Computed values

Q: What does mBEEF give for Hf₂SnSe₆ (C2/m) (remark: doubtful: it includes the strain energy of another functional's geometry)?
A: The formation energy from the elements is -1.01 eV per atom.

Q: What does rev-vdW-DF2 give for Mg2B (P-3m1) (remark: doubtful: it includes the strain energy of another functional's geometry)?
A: The formation energy from the elements is -0.05 eV per atom.

Task: estimate the DFT-HSE06 result for Mg₃Au₂In (P4/mmm) (remark: doubtful: it includes the strain energy of another functional's geometry).
Answer: formation energy from the elements -0.44 eV per atom

Q: What does r2SCAN+rVV10 give for Ti₃Ir₂NiGa₃ (P-62m)?
A: The formation energy from the elements is -0.81 eV per atom.

Q: What does PET-OMat-S (machine-learned potential) give for CsRb₂Au₃SbAs (R3m)?
A: The formation energy from the elements is -0.51 eV per atom.

Task: estimate the DFT-HSE06 result for In6NSb3As2 (Cm) (remark: doubtful: it includes the strain energy of another functional's geometry).
Answer: formation energy from the elements -0.07 eV per atom

Q: What does PBEsol+D3(BJ) give for KHTe (P1) (remark: doubtful: it includes the strain energy of another functional's geometry)?
A: The formation energy from the elements is -0.53 eV per atom.

Task: estimate the PET-OMat-S (machine-learned potential) result for ScFeSi (P4/nmm).
Answer: formation energy from the elements -0.67 eV per atom